{"compound": "CsCl-type CdTm", "method": "optB88-vdW", "second-order elastic constant C33 [GPa]": 83.0, "second-order elastic constant C44 [GPa]": 45.1, "second-order elastic constant C66 [GPa]": 45.1}